Calculated properties

Task: estimate the binary-encounter-Bethe (BEB) theory on Hartree-Fock orbitals with an ωB97M-V threshold result for gaseous Pt(MeCp) (name: (methylcyclopentadienyl)platinum) (remark: not checked against measurements).
Answer: 8 eV total electron ionisation (EI) cross-section 0.319 Å², 10 eV total electron ionisation (EI) cross-section 1.17 Å² and 12 eV total electron ionisation (EI) cross-section 2.62 Å²

Task: estimate the binary-encounter-Bethe (BEB) theory on Hartree-Fock orbitals with an ωB97M-V threshold result for gaseous Hf(NEtMe) (name: (ethylmethylamido)hafnium) (remark: not checked against measurements).
Answer: 8 eV total electron ionisation (EI) cross-section 1.43 Å² and 10 eV total electron ionisation (EI) cross-section 3.00 Å²

Q: What does binary-encounter-Bethe (BEB) theory on G0W0 levels//ωB97X-D3(BJ) give for gaseous Mo(cod)(CO)3 (name: tricarbonyl(1,5-cyclooctadiene)molybdenum) (remark: not checked against measurements)?
A: The 8 eV total electron ionisation (EI) cross-section is 0.464 Å², the 10 eV total electron ionisation (EI) cross-section is 1.78 Å², the 12 eV total electron ionisation (EI) cross-section is 3.45 Å², the 15 eV total electron ionisation (EI) cross-section is 6.86 Å², the 20 eV total electron ionisation (EI) cross-section is 14.6 Å² and the 30 eV total electron ionisation (EI) cross-section is 25.9 Å².

Q: What does binary-encounter-Bethe (BEB) theory on Hartree-Fock orbitals with an ωB97M-V threshold give for gaseous Nb(NtBu)(OH) (name: (tert-butylimido)(hydroxo)niobium) (remark: not checked against measurements; a ground state's spin is unsure)?
A: The 8 eV total electron ionisation (EI) cross-section is 0.303 Å².

Q: What does binary-encounter-Bethe (BEB) theory on G0W0 levels//ωB97X-D3(BJ) give for gaseous HfF(NMe2)2 (name: bis(dimethylamido)fluorohafnium) (remark: not checked against measurements)?
A: The 8 eV total electron ionisation (EI) cross-section is 0.471 Å², the 10 eV total electron ionisation (EI) cross-section is 1.37 Å², the 12 eV total electron ionisation (EI) cross-section is 2.47 Å², the 15 eV total electron ionisation (EI) cross-section is 4.58 Å², the 20 eV total electron ionisation (EI) cross-section is 9.47 Å² and the 30 eV total electron ionisation (EI) cross-section is 16.5 Å².

Task: estimate the binary-encounter-Bethe (BEB) theory on G0W0 levels//ωB97X-D3(BJ) result for gaseous BH2(OH2) (name: aquadihydridoboron) (remark: not checked against measurements).
Answer: 8 eV total electron ionisation (EI) cross-section 0.283 Å², 10 eV total electron ionisation (EI) cross-section 0.689 Å², 12 eV total electron ionisation (EI) cross-section 1.02 Å², 15 eV total electron ionisation (EI) cross-section 1.73 Å², 20 eV total electron ionisation (EI) cross-section 2.92 Å² and 30 eV total electron ionisation (EI) cross-section 4.61 Å²

Task: estimate the binary-encounter-Bethe (BEB) theory on G0W0 levels//ωB97X-D3(BJ) result for gaseous GeMe2I (name: iododimethylgermanium) (remark: not checked against measurements).
Answer: 8 eV total electron ionisation (EI) cross-section 0.00738 Å², 10 eV total electron ionisation (EI) cross-section 0.500 Å², 12 eV total electron ionisation (EI) cross-section 1.91 Å², 15 eV total electron ionisation (EI) cross-section 4.24 Å², 20 eV total electron ionisation (EI) cross-section 8.20 Å² and 30 eV total electron ionisation (EI) cross-section 13.0 Å²

Q: What does binary-encounter-Bethe (BEB) theory on G0W0 levels//ωB97X-D3(BJ) give for gaseous Ir(Me-amd) (name: (N,N'-dimethylacetamidinato)iridium) (remark: not checked against measurements)?
A: The 8 eV total electron ionisation (EI) cross-section is 1.62 Å², the 10 eV total electron ionisation (EI) cross-section is 3.78 Å², the 12 eV total electron ionisation (EI) cross-section is 5.78 Å², the 15 eV total electron ionisation (EI) cross-section is 8.88 Å², the 20 eV total electron ionisation (EI) cross-section is 14.3 Å² and the 30 eV total electron ionisation (EI) cross-section is 21.3 Å².

Q: What does binary-encounter-Bethe (BEB) theory on G0W0 levels//ωB97X-D3(BJ) give for gaseous NbO(OH)2 (name: dihydroxooxoniobium) (remark: not checked against measurements)?
A: The 8 eV total electron ionisation (EI) cross-section is 0.00511 Å², the 10 eV total electron ionisation (EI) cross-section is 0.218 Å², the 12 eV total electron ionisation (EI) cross-section is 0.433 Å², the 15 eV total electron ionisation (EI) cross-section is 1.65 Å², the 20 eV total electron ionisation (EI) cross-section is 3.81 Å² and the 30 eV total electron ionisation (EI) cross-section is 6.81 Å².

Task: estimate the binary-encounter-Bethe (BEB) theory on G0W0 levels//ωB97X-D3(BJ) result for gaseous InMe(dmp) (name: (3-dimethylaminopropyl)(methyl)indium) (remark: not checked against measurements).
Answer: 8 eV total electron ionisation (EI) cross-section 0.537 Å², 10 eV total electron ionisation (EI) cross-section 1.43 Å², 12 eV total electron ionisation (EI) cross-section 2.50 Å², 15 eV total electron ionisation (EI) cross-section 5.18 Å², 20 eV total electron ionisation (EI) cross-section 10.5 Å² and 30 eV total electron ionisation (EI) cross-section 18.3 Å²

Task: estimate the binary-encounter-Bethe (BEB) theory on G0W0 levels//ωB97X-D3(BJ) result for gaseous W(CO)4(NMe3) (name: tetracarbonyl(trimethylamine)tungsten) (remark: not checked against measurements).
Answer: 8 eV total electron ionisation (EI) cross-section 0.465 Å², 10 eV total electron ionisation (EI) cross-section 1.84 Å², 12 eV total electron ionisation (EI) cross-section 3.09 Å², 15 eV total electron ionisation (EI) cross-section 5.19 Å², 20 eV total electron ionisation (EI) cross-section 11.2 Å² and 30 eV total electron ionisation (EI) cross-section 20.4 Å²

Q: What does binary-encounter-Bethe (BEB) theory on Hartree-Fock orbitals with an ωB97M-V threshold give for gaseous WBr (name: tungsten monobromide) (remark: not checked against measurements; its ionization threshold is unsure)?
A: The 8 eV total electron ionisation (EI) cross-section is 0.00772 Å², the 10 eV total electron ionisation (EI) cross-section is 0.577 Å² and the 12 eV total electron ionisation (EI) cross-section is 1.59 Å².

Task: estimate the binary-encounter-Bethe (BEB) theory on G0W0 levels//ωB97X-D3(BJ) result for gaseous Sn(OH) (name: hydroxotin) (remark: not checked against measurements).
Answer: 8 eV total electron ionisation (EI) cross-section 0.331 Å², 10 eV total electron ionisation (EI) cross-section 0.873 Å², 12 eV total electron ionisation (EI) cross-section 1.45 Å², 15 eV total electron ionisation (EI) cross-section 2.49 Å², 20 eV total electron ionisation (EI) cross-section 3.96 Å² and 30 eV total electron ionisation (EI) cross-section 5.63 Å²

Task: estimate the binary-encounter-Bethe (BEB) theory on G0W0 levels//ωB97X-D3(BJ) result for gaseous Nb(SH) (name: (sulfanyl)niobium) (remark: not checked against measurements).
Answer: 8 eV total electron ionisation (EI) cross-section 0.403 Å², 10 eV total electron ionisation (EI) cross-section 1.60 Å², 12 eV total electron ionisation (EI) cross-section 3.22 Å², 15 eV total electron ionisation (EI) cross-section 5.40 Å², 20 eV total electron ionisation (EI) cross-section 8.05 Å² and 30 eV total electron ionisation (EI) cross-section 10.8 Å²

Q: What does binary-encounter-Bethe (BEB) theory on G0W0 levels//ωB97X-D3(BJ) give for gaseous Cu(PH3) (name: (phosphine)copper) (remark: not checked against measurements)?
A: The 8 eV total electron ionisation (EI) cross-section is 0.901 Å², the 10 eV total electron ionisation (EI) cross-section is 1.65 Å², the 12 eV total electron ionisation (EI) cross-section is 2.44 Å², the 15 eV total electron ionisation (EI) cross-section is 3.54 Å², the 20 eV total electron ionisation (EI) cross-section is 5.48 Å² and the 30 eV total electron ionisation (EI) cross-section is 7.90 Å².

Q: What does binary-encounter-Bethe (BEB) theory on Hartree-Fock orbitals with an ωB97M-V threshold give for gaseous Cr(CO)5(OH2) (name: aquapentacarbonylchromium) (remark: not checked against measurements; its ionization threshold is unsure)?
A: The 8 eV total electron ionisation (EI) cross-section is 0.138 Å², the 10 eV total electron ionisation (EI) cross-section is 0.762 Å², the 12 eV total electron ionisation (EI) cross-section is 1.39 Å², the 15 eV total electron ionisation (EI) cross-section is 2.18 Å², the 20 eV total electron ionisation (EI) cross-section is 4.58 Å² and the 30 eV total electron ionisation (EI) cross-section is 10.4 Å².

Q: What does binary-encounter-Bethe (BEB) theory on Hartree-Fock orbitals with an ωB97M-V threshold give for gaseous Fe(CO)3 (name: tricarbonyliron) (remark: not checked against measurements)?
A: The 8 eV total electron ionisation (EI) cross-section is 0.0269 Å², the 10 eV total electron ionisation (EI) cross-section is 0.226 Å², the 12 eV total electron ionisation (EI) cross-section is 0.560 Å² and the 15 eV total electron ionisation (EI) cross-section is 1.12 Å².

Task: estimate the binary-encounter-Bethe (BEB) theory on G0W0 levels//ωB97X-D3(BJ) result for gaseous MoCl(NCMe)2 (name: bis(acetonitrile)chloromolybdenum) (remark: not checked against measurements).
Answer: 8 eV total electron ionisation (EI) cross-section 0.0146 Å², 10 eV total electron ionisation (EI) cross-section 0.468 Å², 12 eV total electron ionisation (EI) cross-section 1.27 Å², 15 eV total electron ionisation (EI) cross-section 3.74 Å², 20 eV total electron ionisation (EI) cross-section 8.75 Å² and 30 eV total electron ionisation (EI) cross-section 15.7 Å²

Task: estimate the binary-encounter-Bethe (BEB) theory on Hartree-Fock orbitals with an ωB97M-V threshold result for gaseous RuMe4 (name: tetramethylruthenium) (remark: not checked against measurements).
Answer: 8 eV total electron ionisation (EI) cross-section 0.130 Å², 10 eV total electron ionisation (EI) cross-section 0.770 Å², 12 eV total electron ionisation (EI) cross-section 1.57 Å², 15 eV total electron ionisation (EI) cross-section 3.41 Å², 20 eV total electron ionisation (EI) cross-section 7.70 Å² and 30 eV total electron ionisation (EI) cross-section 13.5 Å²

Task: estimate the binary-encounter-Bethe (BEB) theory on G0W0 levels//ωB97X-D3(BJ) result for gaseous Ta(NMe2) (name: (dimethylamido)tantalum) (remark: not checked against measurements).
Answer: 8 eV total electron ionisation (EI) cross-section 1.10 Å², 10 eV total electron ionisation (EI) cross-section 2.78 Å², 12 eV total electron ionisation (EI) cross-section 4.33 Å², 15 eV total electron ionisation (EI) cross-section 6.43 Å², 20 eV total electron ionisation (EI) cross-section 9.72 Å² and 30 eV total electron ionisation (EI) cross-section 13.7 Å²

Task: estimate the binary-encounter-Bethe (BEB) theory on G0W0 levels//ωB97X-D3(BJ) result for gaseous Ta(O)Me (name: methyloxotantalum) (remark: not checked against measurements; spin-contaminated).
Answer: 8 eV total electron ionisation (EI) cross-section 0.153 Å², 10 eV total electron ionisation (EI) cross-section 0.783 Å², 12 eV total electron ionisation (EI) cross-section 1.43 Å², 15 eV total electron ionisation (EI) cross-section 2.89 Å², 20 eV total electron ionisation (EI) cross-section 5.32 Å² and 30 eV total electron ionisation (EI) cross-section 8.24 Å²

Task: estimate the binary-encounter-Bethe (BEB) theory on G0W0 levels//ωB97X-D3(BJ) result for gaseous Bi(SH)2 (name: bis(sulfanyl)bismuth) (remark: not checked against measurements).
Answer: 8 eV total electron ionisation (EI) cross-section 0.0449 Å², 10 eV total electron ionisation (EI) cross-section 0.557 Å², 12 eV total electron ionisation (EI) cross-section 2.03 Å², 15 eV total electron ionisation (EI) cross-section 4.54 Å², 20 eV total electron ionisation (EI) cross-section 8.03 Å² and 30 eV total electron ionisation (EI) cross-section 12.1 Å²

Q: What does binary-encounter-Bethe (BEB) theory on G0W0 levels//ωB97X-D3(BJ) give for gaseous CrCpF (name: (cyclopentadienyl)fluorochromium) (remark: not checked against measurements)?
A: The 8 eV total electron ionisation (EI) cross-section is 0.0302 Å², the 10 eV total electron ionisation (EI) cross-section is 0.300 Å², the 12 eV total electron ionisation (EI) cross-section is 1.01 Å², the 15 eV total electron ionisation (EI) cross-section is 2.52 Å², the 20 eV total electron ionisation (EI) cross-section is 5.81 Å² and the 30 eV total electron ionisation (EI) cross-section is 10.8 Å².

Task: estimate the binary-encounter-Bethe (BEB) theory on G0W0 levels//ωB97X-D3(BJ) result for gaseous SbH(NEtMe)2 (name: bis(ethylmethylamido)hydridoantimony) (remark: not checked against measurements).
Answer: 8 eV total electron ionisation (EI) cross-section 0.0310 Å², 10 eV total electron ionisation (EI) cross-section 0.755 Å², 12 eV total electron ionisation (EI) cross-section 1.94 Å², 15 eV total electron ionisation (EI) cross-section 4.92 Å², 20 eV total electron ionisation (EI) cross-section 11.3 Å² and 30 eV total electron ionisation (EI) cross-section 20.4 Å²